First-principles data

Crystal & System & Functional & Remark & Result \\
\hline
H substituting for one Mo atom at a depth of 4.1 Å in Si-terminated Mo3Si(110) & H displaced to one side of the vacant site, energy includes forming the vacancy & RPBE on rescaled rev-vdW-DF2 geometries & the same calculation in rev-vdW-DF2 missed its lab check on pure metals & substitution energy (H taken from gaseous ½ H2, Mo returned to solid Mo) 2.13 eV \\
Si-terminated C49-TiSi2(021) surface with one Si atom 5.4 Å below it replaced by Hf & axes a < c < b & BEEF-vdW on rescaled rev-vdW-DF2 geometries & the same calculation in rev-vdW-DF2 missed its lab check on pure metals; the real surface would probably be partly covered by its own adatoms & substitution energy (Hf taken from solid Hf, Si returned to solid Si) 1.34 eV \\
substitutional Ru at the Si site 3.4 Å below the Si/Ti-terminated TiSi(210) surface & axes b < c < a & RPBE on rescaled rev-vdW-DF2 geometries & the same calculation in rev-vdW-DF2 missed its lab check on pure metals & substitution energy (Ru taken from solid Ru, Si returned to solid Si) 1.29 eV; segregation energy (from the like site 5.0 Å deep, negative if this site is favored) -0.12 eV \\
Ti_Ta defect at a depth of 0.9 Å in N-terminated ε-TaN(10-11) & - & r2SCAN+rVV10 on rescaled rev-vdW-DF2 geometries & the same calculation in rev-vdW-DF2 missed its lab check on pure metals & substitution energy (Ti taken from solid Ti, Ta returned to solid Ta) -0.81 eV; segregation energy (from the like site 3.3 Å deep, negative if this site is favored) -0.06 eV \\
Sn on one Si site 4.5 Å below the Si-terminated hexagonal MoSi2(10-11) surface & - & BEEF-vdW on rescaled rev-vdW-DF2 geometries & the same calculation in rev-vdW-DF2 missed its lab check on pure metals & substitution energy (Sn taken from solid α-Sn, Si returned to solid Si) 2.20 eV \\
Hf_Zr substitutional defect in amorphous Ni50Zr50 & averaged over sites & r²SCAN & not checked against measurements; a learned potential made the glass; only 2 sites gave a value & substitution energy (against bulk Hf and bulk Zr) -0.06 eV \\
Rh substituted for a single top-layer Si atom at the Ru/Si-terminated (110) face of CsCl-structured RuSi & - & r2SCAN+rVV10 on rescaled rev-vdW-DF2 geometries & the same calculation in rev-vdW-DF2 missed its lab check on pure metals & substitution energy (Rh taken from solid Rh, Si returned to solid Si) 1.99 eV; segregation energy (from the like site 4.2 Å deep, negative if this site is favored) -0.33 eV \\
substitutional Zn at a top-layer Si site of the Si/Ti-terminated Ti5Si3(0001) surface & - & RPBE on rescaled rev-vdW-DF2 geometries & the same calculation in rev-vdW-DF2 missed its lab check on pure metals & substitution energy (Zn taken from solid Zn, Si returned to solid Si) 1.51 eV; segregation energy (from the like site 5.1 Å deep, negative if this site is favored) -0.27 eV \\